DFT results

(111)-oriented cubic LiPt7 surface [#225] by r²SCAN => surface energy 1.68 J m⁻²
orthorhombic Hf3AsN [#63] by r2SCAN, with independent particles => Im(ñ) of the film at 365 nm 2.18, thin-film refractive index (n) at λ = 365 nm 2.20
monoclinic BaMgCoN2 [#12] by r²SCAN => cell volume per atom 17.4 Å^3/atom
(001)-oriented tetragonal LiTiGa6 surface [#123] by r²SCAN => surface energy 0.48 J m⁻²
orthorhombic Ca2NiAlO5 [#46] by r²SCAN => largest atom-resolved magnetic moment 1.01 μ_B, magnetization 0.11 T, unsigned degree of spin polarisation at E_F 100 %, E(lowest non-FM order) − E(FM) 14 meV per magnetic atom
trigonal ordered MoSe0.5S1.5 [#156] by r2SCAN+rVV10 => total magnetic moment per atom 0.00 μ_B/atom
tetragonal Cu7Ag [#123], spin-orbit: if heavy by linear response in r2SCAN => λ_ep (r2SCAN, with any SOC correction) 0.15
AcTaO4 [Cmc21] by r²SCAN => a-axis lattice thermal conductivity at room temperature (r2SCAN, phonon BTE) 5.31 W/mK, lattice thermal cond. κ_latt ∥ b (T = 300 K, r2SCAN, Boltzmann eq.) 1.42 W/mK, c-axis phonon thermal conductivity κ_ph at room temperature (Boltzmann transport equation, r²SCAN meta-GGA) 2.55 W/mK, phonon mean free path at which the normalized cumulative κ_L reaches 0.5 (BTE with r2SCAN, T = 300 K) 6.7 nm, mean κ_lat at room temperature with no phonon–isotope scattering (r2SCAN phonon BTE) 3.09 W/mK, proportion of heat-carrying phonon scattering due to four-phonon interactions in an r2SCAN BTE calculation at room temperature 10.2 %
orthorhombic Sr2CeO4 [#55] by r²SCAN => theoretical density 5.51 g cm⁻³, E_hull (compound itself excluded from the hull) -36 meV/atom, cohesion energy 6.04 eV/atom
Cu2ZnGeTeS3 [P1] by r2SCAN+rVV10 => formation energy per atom -0.44 eV/atom
ScIn [P4/mmm], (211) surface by r²SCAN => surface energy 1.19 J m⁻²
(11-3)-oriented monoclinic Pd3AgBi surface [#11] by GGA-PBEsol => surface energy 1.18 J m⁻²
kyanite (Al2SiO5) [#2] by r2SCAN+rVV10 => a-axis lattice thermal conductivity at room temperature (r2SCAN, phonon BTE) 27.03 W/mK, lattice thermal cond. κ_latt ∥ b (T = 300 K, r2SCAN, Boltzmann eq.) 23.79 W/mK, c-axis phonon thermal conductivity κ_ph at room temperature (Boltzmann transport equation, r²SCAN meta-GGA) 26.08 W/mK, phonon mean free path at which the normalized cumulative κ_L reaches 0.5 (BTE with r2SCAN, T = 300 K) 96.0 nm, mean κ_lat at room temperature with no phonon–isotope scattering (r2SCAN phonon BTE) 25.64 W/mK, proportion of heat-carrying phonon scattering due to four-phonon interactions in an r2SCAN BTE calculation at room temperature 1.9 %; vs experiment: thermal conductivity = 14.16 W/(m K) (kyanite, 293 K), thermal conductivity = 14.2 W/(m K) (kyanite, polycrystal, 298 K)
tetragonal Sc2OsAl [#123] by time-dependent r2SCAN => energy loss at the strongest EEL peak by time-dependent density functional theory 15.2 eV
Ruddlesden-Popper Ba2ZrO4 by r²SCAN => computed smallest direct gap 3.77 eV, computed E_gap with SO coupling 3.61 eV
wolframite-type InTaO4 by HSE06, on the structure from r2SCAN, of the electrons alone, at long wavelengths => birefringence at the HSE06 level 0.074, n_HSE06 2.062
Ba2Nb2O7 [P-1] by an optimally tuned hybrid (PBE-based, with a spin-orbit correction) => min. direct gap minus E_g (optimally tuned hybrid DFT) 0.04 eV
La4Sn3 [I-43d] by HSE => total magnetic moment per atom 0.00 μ_B/atom
rhombohedral Ac6OsO12 [#148] by r²SCAN => computed band gap E_g 0.31 eV
ε-Ag3Sn [Pmmn] by linear response in r2SCAN => electron-phonon interaction constant λ 0.35
triclinic LaZr9O20 [#1] by HSE => computed band gap E_g 2.27 eV
orthorhombic Tm3AsS2 [#71] by r2SCAN with the coupling to phonons => Sommerfeld coefficient γ (r2SCAN, SOC-corrected where applicable) 6.76 mJ/(mol K²)
rhombohedral Ca3MoO6 [#148] by r²SCAN => total magnetic moment per atom 0.00 μ_B/atom
CaO by time-dependent r2SCAN => energy loss at the strongest EEL peak by time-dependent density functional theory 37.2 eV